First-principles data

HSE06 ΔSCF on r2SCAN+rVV10 geometries predicts that a surface Si atom (bonded to O, Si and Ge, and to O of the adsorbate; 1.4 Å below the adsorbate-free surface's top heavy atom) beside reacted acetylacetone (enol) (inserted into a surface Ge-Si bond) on Si0.5Ge0.5(100) with Si–OH and Ge–H on every dimer, alternating sides along the dimer row (0.82 nm⁻² coverage) (remark: one random arrangement of the alloy; other products may be lower) has a Si 2p3/2 core-level binding energy (CLBE, from the surface's pre-adsorption vacuum level, aligned to one measured peak) of 105.45 eV and a Si 2p3/2 chemical shift referenced to the substrate's own Si 2p3/2 line of 1.71 eV.
PBEsol ΔSCF on r2SCAN+rVV10 geometries gives a surface Si atom (bonded to 4 O, and to N of the adsorbate; 1.4 Å below the adsorbate-free surface's top heavy atom) beside intact adsorbed SiH3(NiPr2) on dried amorphous SiO2 substrate with exposed, strained silicon sites and 1.4 × 10¹⁴ free OH groups per cm² (0.69 nm⁻² coverage) (remark: its lab check passed, but had no case like this; one small patch, and a learned potential made the glass; the surface is metastable, as it has a lower form; at best metastable, as a reacted form is lower) a Si 2p3/2 core-level binding energy (CLBE, from the surface's pre-adsorption vacuum level, aligned to one measured peak) of 108.79 eV and a Si 2p3/2 chemical shift referenced to the substrate's own Si 2p3/2 line of 0.22 eV.
r2SCAN ΔSCF on r2SCAN+rVV10 geometries gives a surface Si atom (bonded to 2 Si, and to P of the adsorbate; 0.4 Å below the adsorbate-free surface's top heavy atom) beside reacted PCl3 (split into P (on Si) and 3 × Cl (on Si)) on pristine p(2×2)-reconstructed Si(100) with buckled dimers (0.85 nm⁻² coverage) (remark: its lab check passed, but had no case like this; other products may be lower) a Si 2p3/2 core-level binding energy (CLBE, from the surface's pre-adsorption vacuum level, aligned to one measured peak) of 104.45 eV, a Si 2p3/2 chemical shift referenced to the substrate's own Si 2p3/2 line of 0.21 eV, a Si 2p3/2 core-level shift excluding final-state screening, relative to the same line of the substrate of 0.43 eV and a final-state term of ΔE_B(Si 2p3/2) relative to the substrate peak of -0.22 eV.
RPBE ΔSCF on r2SCAN+rVV10 geometries gives a Si atom (bonded to N of the surface) of reacted SiH4 (split into SiH2 (on N and Ta) and 2 × H (on Ta)) on distorted form of the adsorbate-free c-TaN(100) surface (0.65 nm⁻² coverage) (remark: its lab check passed, but had no case like this; the thin slab distorts; the surface is metastable, as it has a lower form; the slab is probably too thin, so it may be 0.4 eV off; other products may be lower) a BE(Si 2p3/2) relative to the Fermi edge with single-line experimental calibration of 100.80 eV.